Crystal; Symmetry; System; Theory; Work function [eV]
(103)-oriented Er2B4C surface; Immm, orthorhombic; -; r2SCAN; 3.41
paolovite (SnPd2); -; (013) facet; r2SCAN; 4.72
strontium magnesium germanide SrMg5Ge2; Immm, orthorhombic; (121) facet; r2SCAN; 3.64
MgIrGe; Pnma; (101) surface; r2SCAN; 3.90
Ni2FeO4; Fd-3m; (100) surface; r2SCAN; 5.63
lanthanum tin telluride La2SnTe; R-3m, rhombohedral; (10-17) facet; r²SCAN+rVV10; 3.80
(110)-oriented intermetallic ThBi surface; Pm-3m, cubic; -; r²SCAN+rVV10; 3.66
(10-11)-oriented Chevrel-phase Mo3Se4 surface; -; -; r2SCAN; 5.30
Zr2Co2Zn; Immm; (011) surface; r2SCAN; 3.60
titanium platinum silicide TiPtSi; Pnma, orthorhombic; (101) facet; r2SCAN; 4.14
(100)-oriented intermetallic NbSn surface; P213, cubic; -; r2SCAN; 4.12
Rh2TaGa; Fm-3m; (111) surface; r2SCAN; 5.04
(10-10)-oriented intermetallic GdCd3 surface; P63/mmc, hexagonal; -; r2SCAN; 3.88
(02-21)-oriented intermetallic Zr2Zn3Al surface; R-3m, rhombohedral; -; r2SCAN; 3.96
Ir3Ge4; C2/m; (310) surface; r2SCAN; 4.73
(11-20)-oriented NiAs-type PtSb surface; -; -; r2SCAN; 4.71